Calculated properties

compound; space group; theory; remark; formation energy from the elements [eV per atom]; experimental value
Rh3Co2Ta3; Cmmm, #65; SevenNet-0 (machine-learned potential); -; -0.36; -
scheelite-type WBaO4; -; r²SCAN; -; -2.88; formation enthalpy = -1703 kJ/mol (298 K)
SnGaPt10; P-1, #2; SCAN+rVV10; doubtful: it includes the strain energy of another functional's geometry; -0.22; -
PbCs2Se2O8; R-3m, #166; MACE-MPA-0 (machine-learned potential); -; -1.35; -
NiTi2; I4/mmm, #139; r²SCAN; -; -0.29; NiTi2 (Fd-3m): formation enthalpy = -20 kcal/mol (298 K)
Li2Ta3Nb3O16; C2; r2SCAN+D3(BJ); doubtful: it includes the strain energy of another functional's geometry; -2.97; -
AuPt4; C2/m, #12; HSE; -; 0.02; -
Ti6Rh2MnCo3; I4mm; GGA-PBEsol; -; -0.54; -
InNbO4; I-4m2; RPA@r2SCAN; -; -2.33; -
ReRhCoSi; F-43m; GGA-PBEsol; -; 0.13; -
ordered AgAlS0.5Te0.5Se; C2, #5; MS0; -; -0.64; -
Ni5Co; P-6m2, #187; GGA-PBEsol; -; 0.01; -
HfAg2Br5Cl; Cm, #8; rVV10; -; -1.20; -
TiV3C4; Pmm2; r2SCAN-L; -; -0.13; -
SnTiSr2O6; I4/m, #87; GGA-PBEsol; -; -2.78; -
Ni4CaGeP2; P4/mmm, #123; DFT-LDA; -; -0.68; -